Computed values

formula  symmetry  theory  mean atoms-in-molecules (AIM) basin volume for Bi [Å³]  mean atoms-in-molecules (AIM) basin volume for Cd [Å³]  mean atoms-in-molecules (AIM) basin volume for As [Å³]  mean atoms-in-molecules (AIM) basin volume for O [Å³]
BiCd2O2(AsO4)  Cmc2_1  DFT-r2SCAN  20.0  14.7  8.0  14.0